DFT results

| crystal | symmetry | system | method | remark | E_form [eV] |
|---|---|---|---|---|---|
| ZnAg2Mg5 | Pbam, No. 55 | neutral Ag vacancy (VAg), 32-atom host supercell, chemical potentials taken from the elemental phases | LDA | doubtful: it includes the strain energy of another functional's geometry | 0.8 |
| Zn5CdMgO7 | R3m, No. 160 | neutral Cd-on-Zn antisite defect (CdZn) (site 1 of 5), 42-atom host supercell, chemical potentials taken from the elemental phases | r²SCAN | - | 1.1 |
| Si6Ge5Sn | Pm, No. 6 | neutral Ge vacancy (VGe) (site 2 of 5), 24-atom host supercell, chemical potentials taken from the elemental phases | PET-OMat-S (machine-learned potential) | - | 1.8 |
| Rh3La2Ge | R-3m, No. 166 | neutral interstitial B (B_i), 24-atom host supercell, chemical potentials taken from the elemental phases | r2SCAN-L | doubtful: it includes the strain energy of another functional's geometry | 1.8 |
| Zn3YMg3 | P63/m, No. 176 | neutral Y vacancy (VY), 28-atom host supercell, chemical potentials taken from the elemental phases | LDA | - | 2.2 |
| AlZn2Ba | R3m, No. 160 | neutral Ba vacancy (VBa), 32-atom host supercell, chemical potentials taken from the elemental phases | r²SCAN | - | 2.1 |
| Cu7LaO12 | Im-3, No. 204 | neutral O self-interstitial (O_i), 40-atom host supercell, chemical potentials taken from the elemental phases | GGA-PBEsol | - | 2.3 |
| SnLiRbF6 | P312, No. 149 | neutral interstitial H (H_i), 27-atom host supercell, chemical potentials taken from the elemental phases | GGA-PBEsol | - | 1.4 |